First-principles data

ωB97M-V//ωB97X-D3(BJ) run on the gas-phase dissociative electron attachment e⁻ + CF2I → CF2⁻ + I (remark: not checked against measurements) finished: thermodynamic energy threshold E_thr at 0 K = 0.48 eV
B2GP-PLYP-D3(BJ)//ωB97X-D3(BJ) run on electron-impact production of S⁺ from gaseous SeS with neutral Se and 2 free electrons in the final state (remark: not checked against measurements) finished: thermodynamic energy threshold E_thr at 0 K = 14.03 eV
B2GP-PLYP-D3(BJ)//ωB97X-D3(BJ) run on the gas-phase dissociative ionization e⁻ + GeMe2 → GeMe⁺ + CH3 + 2 e⁻ (remark: not checked against measurements; a structure keeps a stray imaginary mode) finished: thermodynamic energy threshold E_thr at 0 K = 9.64 eV
ωB97M-V//ωB97X-D3(BJ) run on ion-pair production in the gas phase (e + GeFI → GeF⁺ + I⁻ + e) (remark: not checked against measurements) finished: thermodynamic energy threshold E_thr at 0 K = 7.27 eV
PBE0-D3(BJ)//ωB97X-D3(BJ) run on gas-phase dissociative ionization e⁻ + RhCp(SMe2) → Rh(SMe2)⁺ + Cp + 2 e⁻ (remark: not checked against measurements; a ground state's spin is unsure) finished: thermodynamic energy threshold E_thr at 0 K = 9.27 eV
PBE0-D3(BJ)//ωB97X-D3(BJ) run on gas-phase ion-pair formation e⁻ + Ru(EtCp)Et → RuEt⁺ (rearranged) + EtCp⁻ + e⁻ (remark: not checked against measurements) finished: thermodynamic energy threshold E_thr at 0 K = 9.17 eV
PBE0-D3(BJ)//ωB97X-D3(BJ) run on gas-phase dissociative electron attachment e⁻ + InMe2(NEtMe) → InMe(NEtMe) + CH3⁻ (remark: not checked against measurements) finished: thermodynamic energy threshold E_thr at 0 K = 2.68 eV
r2SCAN-D4//ωB97X-D3(BJ) run on gas-phase ion-pair formation e⁻ + WF5(OiPr) → WF5⁻ + OiPr⁺ (rearranged) + e⁻ (remark: not checked against measurements) finished: thermodynamic energy threshold E_thr at 0 K = 7.78 eV
CCSD(T)//ωB97X-D3(BJ) run on the gas-phase dissociative ionization e⁻ + IrFCl3 → IrFCl2 + Cl⁺ + 2 e⁻ (remark: not checked against measurements) finished: thermodynamic energy threshold E_thr at 0 K = 15.24 eV
ωB97M-V//ωB97X-D3(BJ) run on e + SO3 → O + SO2+ + 2e (dissociative ionization, gas phase) (remark: not checked against measurements) finished: thermodynamic energy threshold E_thr at 0 K = 15.80 eV
ωB97M-V//ωB97X-D3(BJ) run on Cl-loss channel forming MoO2F⁻ in DEA to gaseous MoO2FCl (remark: not checked against measurements) finished: thermodynamic energy threshold E_thr at 0 K = 1.83 eV
CCSD(T)//ωB97X-D3(BJ) run on the gas-phase ion-pair formation e⁻ + SiH3(Me-amd) → SiH3⁺ + Me-amd⁻ + e⁻, Me-amd: N,N'-dimethylacetamidinato (remark: not checked against measurements) finished: thermodynamic energy threshold E_thr at 0 K = 10.28 eV
PBE0-D3(BJ)//ωB97X-D3(BJ) run on gas-phase ion-pair formation e⁻ + AsH2(OtBu) → AsH(OtBu)⁺ + H⁻ + e⁻ (remark: not checked against measurements) finished: thermodynamic energy threshold E_thr at 0 K = 9.78 eV
r2SCAN-D4//ωB97X-D3(BJ) run on the gas-phase ion-pair formation e⁻ + GaHMe2 → GaMe2⁺ + H⁻ + e⁻ (remark: not checked against measurements) finished: thermodynamic energy threshold E_thr at 0 K = 8.64 eV
B2GP-PLYP-D3(BJ)//ωB97X-D3(BJ) run on gas-phase dissociative electron attachment e⁻ + HfI(NMe2)3 → Hf(NMe2)3 + I⁻ (remark: not checked against measurements) finished: thermodynamic energy threshold E_thr at 0 K = 1.52 eV
r2SCAN-D4//ωB97X-D3(BJ) run on the gas-phase dissociative ionization e⁻ + Rh(EtCp)2 → Rh(EtCp)⁺ + EtCp + 2 e⁻ (remark: not checked against measurements) finished: thermodynamic energy threshold E_thr at 0 K = 10.04 eV
r2SCAN-D4//ωB97X-D3(BJ) run on gas-phase ion-pair formation e⁻ + TiCl3(NEtMe) → TiCl2(NEtMe)⁺ (rearranged) + Cl⁻ + e⁻ (remark: not checked against measurements) finished: thermodynamic energy threshold E_thr at 0 K = 7.92 eV
r2SCAN-D4//ωB97X-D3(BJ) run on gas-phase dissociative electron attachment e⁻ + S(OH)(OEt) → S(OEt) + OH⁻ (remark: not checked against measurements) finished: thermodynamic energy threshold E_thr at 0 K = 1.38 eV
r2SCAN-D4//ωB97X-D3(BJ) run on F-loss channel forming CF2CFCF⁻ in DEA to gaseous CF2CFCF2, parent molecule: pentafluoroallyl radical (remark: not checked against measurements) finished: thermodynamic energy threshold E_thr at 0 K = 2.98 eV
PBE0-D3(BJ)//ωB97X-D3(BJ) run on ion-pair production in the gas phase (e + TeOBr → TeBr⁺ + O⁻ + e) (remark: not checked against measurements) finished: thermodynamic energy threshold E_thr at 0 K = 10.77 eV
CCSD(T)//ωB97X-D3(BJ) run on gas-phase DEA reaction SeF4 + e⁻ → SeF3 + F⁻ (remark: not checked against measurements) finished: thermodynamic energy threshold E_thr at 0 K = 0.64 eV
ωB97M-V//ωB97X-D3(BJ) run on gas-phase dissociative electron attachment e⁻ + TaF5(NMe3) → TaF4(NMe3) + F⁻ (remark: not checked against measurements) finished: thermodynamic energy threshold E_thr at 0 K = 2.89 eV
r2SCAN-D4//ωB97X-D3(BJ) run on reaction SiH(NH2)(g) + e⁻ → SiH(g) + NH2⁺(g) + 2e⁻ (remark: not checked against measurements) finished: thermodynamic energy threshold E_thr at 0 K = 15.43 eV
r2SCAN-D4//ωB97X-D3(BJ) run on the gas-phase ion-pair formation e⁻ + WF(OH) → W(OH)⁺ + F⁻ + e⁻ (remark: not checked against measurements; a ground state's spin is unsure) finished: thermodynamic energy threshold E_thr at 0 K = 10.09 eV
CCSD(T)//ωB97X-D3(BJ) run on dissociative electron capture by gaseous TaCl(NH2) to form the TaCl⁻ anion and neutral NH2 (remark: not checked against measurements; a ground state's spin is unsure) finished: thermodynamic energy threshold E_thr at 0 K = 3.41 eV
B2GP-PLYP-D3(BJ)//ωB97X-D3(BJ) run on the gas-phase dissociative electron attachment e⁻ + AlMe2(NiPr2) → AlMe(NiPr2)⁻ + CH3 (remark: not checked against measurements) finished: thermodynamic energy threshold E_thr at 0 K = 2.59 eV
r2SCAN-D4//ωB97X-D3(BJ) run on gas-phase dissociative ionization e⁻ + Te(iPr)Cl → TeCl⁺ + iPr + 2 e⁻ (remark: not checked against measurements) finished: thermodynamic energy threshold E_thr at 0 K = 10.66 eV
ωB97M-V//ωB97X-D3(BJ) run on gas-phase dissociative electron attachment e⁻ + Ga(EtCp)Me → Ga(EtCp) + CH3⁻ (remark: not checked against measurements) finished: thermodynamic energy threshold E_thr at 0 K = 0.23 eV
PBE0-D3(BJ)//ωB97X-D3(BJ) run on gas-phase dissociative electron attachment e⁻ + MoCpBr2 → MoCpBr⁻ + Br (remark: not checked against measurements) finished: thermodynamic energy threshold E_thr at 0 K = 2.59 eV
ωB97M-V//ωB97X-D3(BJ) run on F-loss channel forming SrF⁻ in DEA to gaseous SrF2 (remark: not checked against measurements) finished: thermodynamic energy threshold E_thr at 0 K = 5.01 eV
PBE0-D3(BJ)//ωB97X-D3(BJ) run on the gas-phase dissociative ionization e⁻ + Rh(EtCp)(CO) → Rh(EtCp) + CO⁺ + 2 e⁻ (remark: not checked against measurements; a ground state's spin is unsure) finished: thermodynamic energy threshold E_thr at 0 K = 16.10 eV
CCSD(T)//ωB97X-D3(BJ) run on gas-phase ion-pair formation e⁻ + SiMe2Br2 → SiMe2Br⁺ + Br⁻ + e⁻ (remark: not checked against measurements) finished: thermodynamic energy threshold E_thr at 0 K = 7.58 eV